monoclinic ZrO2 (P21/c), interstitial Zr, charge -1, spin 1/2, about C1 symmetry, nucleus: Zr with 7 O at 2.14 to 2.31 Å and 1 Zr at 2.67 Å, with the most spin | HSE06 (remark: hardly checked against measurements for such a metal; much of the isotropic part may be the PAW potential's error; the isotropic part is numerically unsure by about 3 MHz; the orbital term is left out, and may be large; the isotropic part lacks core polarization) | a_iso(⁹¹Zr): -8.77 MHz
HfZrO4 (Pc), vacancy of Hf next to a vacancy of O, polar orthorhombic phase, Hf and Zr in alternate (001) planes, charge -1, spin 1/2, on the O site with 2 Hf and 1 Zr at a mean 2.11 Å, about C1 symmetry, nucleus: Zr with 7 O at 2.04 to 2.29 Å, 2.1 Å from the atom with the most spin | r2SCAN on HSE06 geometries (remark: this charge is never the stable one; the isotropic part is numerically unsure by about 3 MHz; the isotropic part lacks core polarization; in a test radical the isotropic part was over 25% off the all-electron value) | a_iso(⁹¹Zr): 12.1 MHz
ZrSiO₄ (#141), N-for-O substitution, charge 0, spin 1/2, about Cs symmetry, nucleus: Zr with 7 O at 2.13 to 2.33 Å and 1 N at 2.28 Å, 2.28 Å from the atom with the most spin | HSE06 (remark: the isotropic part is numerically unsure by about 3 MHz; the isotropic part lacks core polarization) | a_iso(⁹¹Zr): 8.96 MHz